DFT results

Calculations on the band of the O-H stretch of hydrogen-bonded OH bonded to Hf and Si (one mode per cell) at the reacting site before the step O-H* + O-HfI3* → (O)2HfI2* + HI (earlier: HfI4 binds at O-H and loses I as HI) on amorphous SiO2 with 4.1 OH per nm² (1.5 nm² cell) with r2SCAN+rVV10 (remark: one small patch, and a learned potential made the glass) yield an avg. bond length (stretching bonds) of 0.981 Å, a Cartesian force constant of the bonded pair projected onto the bond axis of 40.3 eV/Å² and a HB length (H...O) of 1.90 Å.

With PBEsol, we obtain for the band of the antisymmetric Ti-N stretch of N bonded to Mo and five Ti (the lower in wavenumber of 2 such; one mode per cell) at the reacting site after the step MoO2Cl2 → MoO2Cl* + Cl* on bare TiN(100) (1.2 nm² cell) (remark: the product may have lower forms) an avg. bond length (stretching bonds) of 2.151 Å.

With rev-vdW-DF2, we obtain for the band of the Si-N stretch of NH2 bonded to Hf and Si (the lower in wavenumber of 2 such; one mode per cell) at the reacting site after the step N-H* + N-Hf(NH2)3* → (N)2Hf(NH2)2* + NH3 (earlier: HfCl4 binds at N-H and loses Cl as HCl, then NH3 replaces the grafted group's Cl with NH2, releasing HCl (three times)) on β-phase Si₃N₄ (0001) surface with areal densities of 6.0 NH₂/nm² and 6.0 NH/nm² (1.5 nm² cell) (remark: the product may have lower forms) an avg. bond length (stretching bonds) of 1.794 Å.

With r2SCAN+rVV10, we obtain for the band of the symmetric C-H stretch of CH2 bonded to C and Zn (mixed with the antisymmetric C-H stretch of CH3 bonded to C; one mode per cell) at the reacting site after the step ZnEt2 → ZnEt* + Et* on bare rhodium (111) substrate (1.0 nm² cell) (remark: the product may have lower forms) an avg. bond length (stretching bonds) of 1.095 Å and a Cartesian force constant of the bonded pair projected onto the bond axis of 29.6 eV/Å².

With r2SCAN+rVV10, we obtain for the band of the Ge-H stretch of GeH bonded to three Ge (one mode per cell) at the reacting site after the step SiH2Cl2(g) → SiHCl2* + H* (at the two atoms of one dimer (bare Ge and bare Ge)) on clean 2×1-reconstructed Ge(001) surface (2.6 nm² cell) (remark: the product may have lower forms) an avg. bond length (stretching bonds) of 1.544 Å and a Cartesian force constant of the bonded pair projected onto the bond axis of 14.9 eV/Å².

With rev-vdW-DF2, we obtain for the band of the Si-H stretch of SiH3 bonded to O (the 3rd highest in wavenumber of 3 such; one mode per cell) at the reacting site after the step O-H* + SiH3(NiPr2) → O-SiH3* + HNiPr2 on a-InGaZnO₄ (6.9 OH/nm²) (1.2 nm² cell) (remark: one small patch, and a learned potential made the glass; the product may have lower forms) an avg. bond length (stretching bonds) of 1.508 Å.

Calculations on the band of the symmetric Mo-C stretch of C bonded to three Mo, O and W (mixed with the skeletal bend at C bonded to three Mo, O and W; the higher in wavenumber of 2 such; one mode per cell) at the reacting site after the step W(CO)6 → W(CO)5* + CO* on bare molybdenum (110) substrate (1.1 nm² cell) with r2SCAN+rVV10 (remark: the product may have lower forms) yield an avg. bond length (stretching bonds) of 2.242 Å, a Cartesian force constant of the bonded pair projected onto the bond axis of 5.1 eV/Å² and a participation of the named motion in the band of 33 %.

Calculations on the band of the C-H stretch of CH3 bonded to N (the 2nd highest in wavenumber of 4 such; 4 modes per cell) at the reacting site after the step Ti(NMe2)4 → Ti(NMe2)3* + NMe2* on bare ruthenium (0001) substrate (1.0 nm² cell) with rev-vdW-DF2 (remark: the product may have lower forms) yield an avg. bond length (stretching bonds) of 1.110 Å.

With r2SCAN+rVV10, we obtain for the band of the antisymmetric Si-C stretch of CH3 bonded to Si (mixed with the rock of CH3 bonded to Si; 2 modes per cell) at the reacting site after the step O-H* + SiMe3(NMe2) → O-SiMe3* + HNMe2 on hydroxylated cubic bixbyite Y₂O₃(111) at a bridging OH coverage of 3.1 per nm² (1.9 nm² cell) (remark: the product may have lower forms) an avg. bond length (stretching bonds) of 1.876 Å, a Cartesian force constant of the bonded pair projected onto the bond axis of 14.1 eV/Å² and a participation of the named motion in the band of 55 %.

With PBEsol, we obtain for the band of the O-H stretch of OH bonded to two Zr (one mode per cell) at the reacting site before the step O-H* + SiMe3(NMe2) → O-SiMe3* + HNMe2 on hydroxylated m-ZrO₂(001) with 7.5 bridging OH/nm² (1.1 nm² cell) an avg. bond length (stretching bonds) of 0.972 Å.

Calculations on the band of the Ir-C stretch of CH3 bonded to Ir (one mode per cell) at the reacting site before the step Me* + H* → CH4 (earlier: CH4 dissociates at a bond to H) on bare iridium (111) substrate (1.0 nm² cell) with PBEsol yield an avg. bond length (stretching bonds) of 2.107 Å.

Calculations on the band of the Si-Si stretch of SiH2 bonded to two Si (mixed with the Si-Si stretch of SiH3 bonded to Si; one mode per cell) at the reacting site after the step Si2H6(g) → Si2H5* + H* (at an adatom and the nearest rest atom (bare Si and bare Si)) on clean Si(111) 2×2 adatom reconstruction (1.5 nm² cell) with rev-vdW-DF2 (remark: the product may have lower forms) yield an avg. bond length (stretching bonds) of 2.357 Å.